Calculated properties

At the r2SCAN+rVV10 level, InGeSe [No. 166] shows a volumetric mass density of 5.41 g/cm^3, an energy relative to competing phases of 6 meV/atom and an E_coh per atom of 3.57 eV/atom.
At the r2SCAN+rVV10 level, Mn5Co3 intermetallic [No. 65] shows a volumetric mass density of 7.76 g/cm^3, an energy relative to competing phases of 51 meV/atom, an E_coh per atom of 4.21 eV/atom and a Fermi-level density of states of 0.25 per eV per atom.